First-principles data

Ge₂SSe₃ (C2), Ga substitutional on Ge (next to 2 S and 2 Se), 1 in 12 by AM05 (remark: doubtful: the moment doesn't fit the electron count, so bands are partly filled on this k-mesh) => net spin moment of the cell 0.754 μB, largest spin moment on one atom 0.078 μB